formula	symmetry	functional	result
C10H6CuN6O8	P-1	r2SCAN+rVV10 shifted to the HSE06 gap	long-wavelength limit of the optical refractive index n∞ 1.73; high-frequency dielectric constant 3.00; 589 nm refractive index 1.76; optical birefringence (λ → ∞) 0.276; 589 nm birefringence 0.296; Abbe coefficient 31
NaAcW2O8	I-4	r2SCAN shifted to the HSE06 gap	long-wavelength limit of the optical refractive index n∞ 1.93; high-frequency dielectric constant 3.73; 589 nm refractive index 1.97; optical birefringence (λ → ∞) 0.033; 589 nm birefringence 0.035; Abbe coefficient 39
NiSe3O9	Cc	r2SCAN+U shifted to the HSE06 gap	long-wavelength limit of the optical refractive index n∞ 1.86; high-frequency dielectric constant 3.48; 589 nm refractive index 1.91; optical birefringence (λ → ∞) 0.018; 589 nm birefringence 0.022; Abbe coefficient 25
C9H15NOS	P-1	r2SCAN+rVV10 shifted to the HSE06 gap	long-wavelength limit of the optical refractive index n∞ 1.71; high-frequency dielectric constant 2.93; 589 nm refractive index 1.74; optical birefringence (λ → ∞) 0.171; 589 nm birefringence 0.190; Abbe coefficient 35
Ba3MgPa2O9	P-3m1	r2SCAN shifted to the HSE06 gap	long-wavelength limit of the optical refractive index n∞ 1.95; high-frequency dielectric constant 3.80; 589 nm refractive index 1.98; optical birefringence (λ → ∞) 0.015; 589 nm birefringence 0.017; Abbe coefficient 43
LaGaSe2	C2	r2SCAN+rVV10 shifted to the HSE06 gap	long-wavelength limit of the optical refractive index n∞ 3.41; high-frequency dielectric constant 11.6; 589 nm refractive index 4.23; optical birefringence (λ → ∞) 0.277; 589 nm birefringence 0.456; direct absorption onset at α = 1 μm⁻¹ 1.63 eV
YScNpO6	P-31c	r2SCAN shifted to the HSE06 gap	long-wavelength limit of the optical refractive index n∞ 2.06; high-frequency dielectric constant 4.22; 589 nm refractive index 2.11; optical birefringence (λ → ∞) 0.157; 589 nm birefringence 0.172; Abbe coefficient 29
ZnNiSnO(PO4)2	Pnma	r2SCAN+U shifted to the HSE06 gap	long-wavelength limit of the optical refractive index n∞ 1.70; high-frequency dielectric constant 2.90; 589 nm refractive index 1.72; optical birefringence (λ → ∞) 0.043; 589 nm birefringence 0.046; Abbe coefficient 54
C10H14Cd2Cl4CuN4O8	P-1	r2SCAN+rVV10 shifted to the HSE06 gap	long-wavelength limit of the optical refractive index n∞ 1.67; high-frequency dielectric constant 2.79; 589 nm refractive index 1.69; optical birefringence (λ → ∞) 0.253; 589 nm birefringence 0.271; Abbe coefficient 39
LuSc3(BO3)4	P-1	r2SCAN shifted to the HSE06 gap	long-wavelength limit of the optical refractive index n∞ 1.81; high-frequency dielectric constant 3.26; 589 nm refractive index 1.83; optical birefringence (λ → ∞) 0.065; 589 nm birefringence 0.067; Abbe coefficient 56
CaCrP2O7	P-1	r2SCAN+U shifted to the HSE06 gap	long-wavelength limit of the optical refractive index n∞ 1.65; high-frequency dielectric constant 2.73; 589 nm refractive index 1.66; optical birefringence (λ → ∞) 0.029; 589 nm birefringence 0.030; Abbe coefficient 69
PrUO4	R-3m	r2SCAN+U shifted to the HSE06 gap	long-wavelength limit of the optical refractive index n∞ 2.18; high-frequency dielectric constant 4.76; 589 nm refractive index 2.25; optical birefringence (λ → ∞) 0.108; 589 nm birefringence 0.124; Abbe coefficient 22